Calculated properties

Q: What does PW91 give for TaSi3C4 (P3m1)?
A: The density of states within about 0.4 eV of the Fermi level is 0.159 states/eV per atom.